Computed values

PBEsol predicts that a S_i (q = 0) center in trigonal cadmium mercury sulfide CdHg2S3 (space group P3m1, #156) (24-site supercell, all Δμ = 0 relative to the elemental phases) has a ΔE_f of 1.43 eV.
PBEsol predicts that a V_Ti (q = 0) center in pyrochlore lanthanum dititanate (space group Fd-3m, #227) (44-site supercell, all Δμ = 0 relative to the elemental phases) has a ΔE_f of 15.90 eV.
PBEsol gives a neutral N vacancy (site 1 of 6) in YScN2 (space group P3m1) (36-atom cell, from the pure elements) a ΔE_f of 3.28 eV.
PET-OMat-S (machine-learned potential) predicts that a V_N (q = 0) center (next to 2 Ge and 1 Sn) in rhombohedral Sn3Ge3N8 (space group R3, #146) (28-site supercell, all Δμ = 0 relative to the elemental phases) has a ΔE_f of 1.06 eV.
MACE-MPA-0 (machine-learned potential) gives a V_O (q = 0) center (4-fold site) in trigonal mercury zinc oxide HgZnO2 (space group P3m1, #156) (36-site supercell, all Δμ = 0 relative to the elemental phases) a ΔE_f of 2.34 eV.
PBEsol predicts that an O_i (q = 0) center in orthorhombic tantalum niobium oxide TaNbO5 (space group Pmm2, #25) (28-site supercell, all Δμ = 0 relative to the elemental phases) (remark: doubtful: it includes the strain energy of another functional's geometry) has a ΔE_f of 3.12 eV.
optB88-vdW predicts that a Se_i (q = 0) center in trigonal tantalum niobium selenide TaNb3Se8 (space group P3m1, #156) (36-site supercell, all Δμ = 0 relative to the elemental phases) (remark: doubtful: it includes the strain energy of another functional's geometry) has a ΔE_f of 2.44 eV.
PBEsol gives a V_In (q = 0) center (site 3 of 4) in monoclinic indium gallium arsenide In4Ga3As7 (space group Cm, #8) (42-site supercell, all Δμ = 0 relative to the elemental phases) a ΔE_f of 2.84 eV.
r²SCAN gives a V_C (q = 0) center in wurtzite silicon carbide (C-rich chemical potentials, 36 atoms per supercell, biaxial ε_∥ = +1.5% in (0001)) (remark: doubtful: it includes the strain energy of another functional's geometry) a ΔE_f of 5.42 eV.
PET-OMat-S (machine-learned potential) gives a neutral P vacancy (site 2 of 2) in In5P3As2 (space group Cm) (30-atom cell, from the pure elements) a ΔE_f of 2.09 eV.
rVV10 gives a neutral Se vacancy (site 6 of 6) in WZr3S2Se6 (space group P3m1) (36-atom cell, from the pure elements) a ΔE_f of 2.53 eV.
PET-OMat-S (machine-learned potential) gives a Zn_Pb (q = 0) center in tetragonal RuPdZnPb intermetallic (space group P4mm, #99) (32-site supercell, all Δμ = 0 relative to the elemental phases) a ΔE_f of -0.88 eV.
LDA gives a C_i (q = 0) center in fluorite-type Al2Cu (24-atom simulation cell, Al-rich chemical potentials) a ΔE_f of 3.06 eV.
PET-OMAD-S (machine-learned potential) predicts that a neutral Pb-on-Sn antisite in Pb2SnTiO6 (space group P4mm) (40-atom cell, from the pure elements) has a ΔE_f of 2.98 eV.
r²SCAN gives a V_O (q = 0) center (next to 1 Si) in monoclinic Zr2SiGeO8 (space group C2, #5) (24-site supercell, all Δμ = 0 relative to the elemental phases) a ΔE_f of 6.31 eV.
PBE gives a V_B (q = 0) center in a sheet of boron phosphide (BP) (32-atom simulation cell, P-rich chemical potentials) a ΔE_f of 4.15 eV.